| compound | symmetry | case | functional | S-O bond distance at the defect site [Å] |
|---|---|---|---|---|
| α-quartz SiO2 | P3221 | Ga on Si's site next to S on O's site, charge +1, C1 symmetry | PBEsol at r²SCAN's lattice | 1.652 |